Relaxed structures from a DFT study of the aqueous oxidation of the Si-H bond of Si(OSiH3)2(SiH3)-H (a cluster model of silicon's native oxide) by H2O2 with NH3; 3 further explicit waters, its parts already together, multistep oxidation

They can include metastable forms and fragments. Learned potentials proposed many of the starting structures.

The reactants' complex (21 H, 1 N, 7 O and 4 Si atoms, singlet), relaxed in B3LYP-D4 in a continuum of water:
33
pbc="F F F"
Si -2.843 -1.939 0.627
O -1.566 -1.426 -0.304
Si -0.235 -2.016 -1.088
Si -0.298 -1.309 -3.325
O 1.085 -1.421 -0.317
Si 2.56 -0.686 -0.417
H -0.24 -3.49 -0.929
O 0.249 1.902 2.442
O -1.161 2.133 2.237
N 0.363 -0.719 2.768
O 0.497 2.52 -1.73
O -1.593 1.477 -0.317
O 1.851 3.067 0.565
H -2.931 -1.049 1.806
H -4.086 -1.848 -0.173
H -2.606 -3.339 1.049
H -0.356 0.173 -3.4
H 0.917 -1.781 -4.04
H -1.5 -1.878 -3.989
H 2.767 0.091 0.823
H 2.587 0.205 -1.601
H 3.614 -1.72 -0.547
H -1.296 1.9 1.271
H -0.482 -1.098 3.202
H 0.471 -1.179 1.861
H 0.306 0.875 2.579
H 1.152 -1.013 3.348
H 0.995 1.857 -2.231
H 1.064 2.737 -0.946
H -0.847 1.8 -0.883
H -1.559 0.505 -0.369
H 1.265 2.656 1.25
H 1.857 4.014 0.774

The products' complex (21 H, 1 N, 7 O and 4 Si atoms, singlet), relaxed in B3LYP-D4 in a continuum of water:
33
pbc="F F F"
Si -0.657 -3.237 0.802
O 0.575 -2.597 -0.081
Si 1.306 -1.155 -0.445
Si 3.556 -1.342 0.17
O 1.254 -1.045 -2.097
Si 0.697 -0.094 -3.318
H 1.438 3.036 0.16
O -0.114 -0.043 2.803
O 0.557 0.073 0.248
N -2.07 0.629 -0.222
O -1.524 3.269 -1.227
O -2.795 0.421 2.558
O 1.025 2.546 -0.566
H -1.825 -2.322 0.818
H -0.214 -3.484 2.196
H -1.049 -4.524 0.18
H 3.691 -1.535 1.641
H 4.311 -0.109 -0.19
H 4.23 -2.492 -0.496
H -0.607 0.515 -2.958
H 0.528 -0.941 -4.523
H 1.671 0.985 -3.614
H 0.193 0.024 1.85
H -1.057 0.342 -0.096
H -2.082 1.594 -0.607
H -2.546 -0.012 -0.863
H -2.526 0.603 0.712
H -0.579 3.11 -0.971
H -1.819 4.001 -0.667
H -1.829 0.294 2.744
H -3.028 1.257 2.989
H 0.396 0.621 3.288
H 0.891 1.614 -0.219

An intermediate (21 H, 1 N, 7 O and 4 Si atoms, singlet), relaxed in B3LYP-D4 in a continuum of water:
33
pbc="F F F"
Si 2.231 1.296 2.309
O 1.376 0.405 1.227
Si -0.209 -0.17 1.255
Si -1.931 1.126 0.274
O -0.583 0.633 2.792
Si -1.082 0.213 4.281
H -0.361 -1.542 1.814
O 0.981 -1.992 -0.487
O 0.009 -0.903 -0.438
N -1.732 -1.873 -2.335
O 0.954 0.733 -2.405
O -0.724 -0.205 -4.382
O 3.194 -0.616 -1.436
H 3.61 1.408 1.767
H 2.31 0.648 3.643
H 1.683 2.666 2.471
H -2.194 0.96 -1.186
H -3.223 0.841 0.965
H -1.649 2.575 0.49
H -0.63 1.233 5.263
H -2.567 0.13 4.358
H -0.536 -1.11 4.695
H 1.818 -1.527 -0.748
H -1.141 -1.542 -1.528
H -2.725 -1.737 -2.121
H -1.561 -2.868 -2.512
H -1.469 -1.309 -3.177
H 0.545 0.218 -1.661
H 0.849 1.666 -2.163
H -0.108 0.242 -3.752
H -1.332 0.49 -4.678
H 3.616 -0.108 -0.725
H 2.58 0.019 -1.868
